DFT results

With DD-PBE0, we obtain for a single N2 molecule in an interstitial position in amorphous InGaZnO4 cooled from the melt at 3 K/ps (at a site beside a void where it rests at charge 0 as an N2 molecule, with N bonded to no metal, and N bonded to no metal, Fermi level at the conduction band minimum, against N2 gas) (remark: a learned potential made the glass; not checked against measurements; without dispersion; one site in one model; includes a lasting rearrangement of the glass) a formation energy (charge 0) of 0.87 eV.
With RPBE//rev-vdW-DF2, we obtain for COOH_ads on copper (111) (remark: the same calculation in rev-vdW-DF2 missed its lab check) a formation energy (against H2O(g), CH4(g) and H2(g)) of 2.91 eV.
With r2SCAN+rVV10//rev-vdW-DF2, we obtain for atomic hydrogen adsorbed on molybdenum (110) with hydrogen preadsorbed at 11.4 atoms/nm² (1.75 nm² cell) (remark: the same calculation in rev-vdW-DF2 missed its lab check on clean surfaces) a formation energy (against H2(g)) of -0.84 eV.
With rev-vdW-DF2, we obtain for O-precovered Ir(111) (5.8 O per nm²) with adsorbed CHCCHC (1.03 nm² cell) (remark: this method missed its lab check on clean surfaces) a formation energy (against CH4(g) and H2(g)) of 5.29 eV and a change in adsorption energy from the clean surface (positive if weaker) of 1.03 eV.
Calculations on adsorbed TiHF3 on the Al-terminated γ-TiAl(110) surface with RPBE//rev-vdW-DF2 (remark: the same calculation in rev-vdW-DF2 missed its lab check) yield a formation energy (against Ti(s), HF(g) and H2(g)) of -5.71 eV.
With r2SCAN+rVV10//rev-vdW-DF2, we obtain for SiClI2 adsorbed on Si-terminated IrSi(011) (axes b < a < c) (remark: the same calculation in rev-vdW-DF2 missed its lab check; some starts fell apart, so it may be short-lived) a formation energy (against HCl(g), SiH4(g), HI(g) and H2(g)) of -4.39 eV.
Calculations on CHCHCHCHCCHC_ads on ruthenium (10-11) with r2SCAN+rVV10//rev-vdW-DF2 (remark: the same calculation in rev-vdW-DF2 missed its lab check) yield a formation energy (against CH4(g) and H2(g)) of 5.97 eV.
Calculations on an O vacancy near the interface of Al2O3 on GaN(0001) (3.6 Å into the amorphous Al2O3 from interface 1, the Ga face, (0001), of GaN against Al2O3, at a site bonded to 3 Al, Fermi level at the VBM of GaN, against O2 molecules) with HSE06 hybrid DFT (remark: one site in one model; not checked against measurements) yield a formation energy (charge +1) of 3.62 eV and a formation energy (charge 0) of 6.21 eV.
Calculations on interstitial oxygen in amorphous indium zinc oxide (In:Zn = 2:1) (at a site where it rests at charge 0 as a peroxide ion, with O bonded to In at 2.07 Å, In at 2.37 Å, and O bonded to Zn at 2.02 Å, In at 2.26 Å, In at 2.28 Å, Fermi level at the conduction band minimum, against ½O2) with DD-PBE0 (remark: a learned potential made the glass; not checked against measurements, and a related check on crystals missed; one site in one model) yield a formation energy (charge 0) of 1.04 eV.
With RPBE//rev-vdW-DF2, we obtain for CCCC on Al/Co-terminated CoAl(110) (remark: the same calculation in rev-vdW-DF2 missed its lab check) a formation energy (against CH4(g) and H2(g)) of 7.73 eV.
Calculations on N-precovered Rh(111) (6.0 N per nm²) with adsorbed NH2 (1.01 nm² cell) with optB88-vdW//rev-vdW-DF2 (remark: the same calculation in rev-vdW-DF2 missed its lab check on clean surfaces; the layer has a lower arrangement that the search missed) yield a formation energy (against NH3(g) and H2(g)) of -0.32 eV and a change in adsorption energy from the clean surface (positive if weaker) of 0.16 eV.
With r2SCAN meta-GGA, we obtain for O-site F in amorphous Ga-Zn mixed oxide ([Ga]:[Zn] = 1:5) (mean over sites, Fermi level at the conduction band minimum, against ½F2 and ½O2) (remark: a learned potential made the glass; not checked against measurements; some of its traps are shallow in r2SCAN, and may ionise in a larger cell) a formation energy (charge -1) of 0.40 eV.